| Crystal | System | Method | Remark | Result |
|---|---|---|---|---|
| a Si vacancy near the interface of SiO2 on Si(111) | 3.8 Å into the Si from interface 2, at a site bonded to 4 Si | r²SCAN | one site in one model; one charge is only metastable; the defect moves or rebonds away from this site; a nearby site is lower; a lower state of another sort isn't counted; the same calculation in HSE06 missed its lab check | defect level (+2/+1) above E$_V$ of silicon -0.29 eV |
| V_O+N near the interface of the HfO$_2$/SiO$_2$/Si(001) stack | 0.1 Å into the amorphous SiO2 from interface 1, the upper (001) face of Si against SiO2 | r²SCAN | one site in one model; one charge is only metastable; the same calculation in HSE06 missed its lab check | defect level (+1/0) above E$_V$ of silicon -0.09 eV |
| a Si vacancy near the interface of HfO2 on Si(001) | 4.6 Å into the Si from interface 2, the lower (001) face of Si against HfO2, at a site bonded to 4 Si | HSE | one site in one model; a nearby site is lower; a lower state of another sort isn't counted; the defect moves or rebonds away from this site; not converged with the cell's size; this method missed its lab check | defect level (0/-1) above E$_V$ of silicon 0.91 eV; distance of the (0/-1) trap level below E$_C$ of Si 0.21 eV; (0/-1) charge transition level above the VBM of amorphous HfO$_2$ 3.73 eV; trap level (0/-1) below E$_C$ of a-HfO$_2$ 1.82 eV; defect level (-1/-2) above E$_V$ of silicon 0.98 eV; distance of the (-1/-2) trap level below E$_C$ of Si 0.15 eV |
| near-interface O vacancy in Si$_4$O$_5$N$_2$/Si(001) | 4.8 Å into the amorphous Si4O5N2 from interface 2, at a site bonded to 2 Si | r²SCAN | one site in one model; one charge is only metastable; its rebonding leaves an atom further out short of a bond; not converged with the cell's size; the same calculation in HSE06 missed its lab check | defect level (+2/0) above E$_V$ of silicon -0.47 eV |
| O vacancy near the interface of Hf$_{0.5}$Zr$_{0.5}$O$_2$/SiO$_2$ on Si(001) | 0.9 Å into the amorphous SiO2 from interface 2, the first interface of SiO2 with Hf0.5Zr0.5O2, at a site bonded to 1 Si + 1 Zr | HISS | one site in one model; a metastable level in HSE06; the same calculation in HSE06 missed its lab check | defect level (+1/0) above E$_V$ of silicon 0.26 eV |
| interstitial hydrogen near the interface between Si$_3$N$_4$ and Si(111) | 4.1 Å into the Si from interface 2, bonded to 2 Si at charge +1, bonded to 1 Si at charge -1 | HSE | one site in one model; its depth differs with its charge; this method missed its lab check | defect level (0/-1) above E$_V$ of silicon 0.96 eV; distance of the (0/-1) trap level below E$_C$ of Si 0.17 eV; (0/-1) charge transition level above the VBM of amorphous Si$_3$N$_4$ 2.30 eV; trap level (0/-1) below E$_C$ of a-Si$_3$N$_4$ 2.14 eV |
| interstitial hydrogen near the interface between Al$_2$O$_3$ and Si(001) | 6.3 Å into the amorphous Al2O3 from interface 1, the upper (001) face of Si against Al2O3, bonded to 1 O at charge +1, bonded to 2 Al at charge -1 | r²SCAN | one site in one model; one charge is only metastable; includes a wider rearrangement of the stack; not converged with the cell's size; its depth differs with its charge; the same calculation in HSE06 missed its lab check | defect level (+1/-1) above E$_V$ of silicon 0.86 eV |
| O vacancy near the interface of ZrO$_2$/SiO$_2$ on Si(001) | 3.7 Å into the amorphous ZrO2 from interface 3, the second interface of SiO2 with ZrO2, at a site bonded to 3 Zr | TASK | one site in one model; a lower structure may be missing; the same calculation in HSE06 missed its lab check | defect level (+2/0) above E$_V$ of silicon 0.48 eV |
| Cu on Si's site near the interface of pseudomorphic Si0.75Ge0.25 on Si(001) | 2.0 Å into the Si from interface 1, at a site bonded to 4 Si | HSE | one site in one model | defect level (-1/-2) above E$_V$ of silicon 0.95 eV; distance of the (-1/-2) trap level below E$_C$ of Si 0.18 eV |
| Si vacancy near the Si$_2$N$_2$O/Si(001) interface | 3.5 Å into the Si from interface 1 | HSE | one site in one model; one charge is only metastable; a nearby site is lower; a lower state of another sort isn't counted; a broken-symmetry spin state; this method missed its lab check | defect level (+2/+1) above E$_V$ of silicon -0.28 eV |